DFT results

According to rev-vdW-DF2, orthorhombic AsGa3PSb (No. 44) (on the lattice of In3PAsSb) has a computed bandgap energy of 0.00 eV.

At the PBE level, Fe4Co3Pt (Cmmm) (-2% uniaxial strain along [010]) shows a computed bandgap energy of 0.00 eV.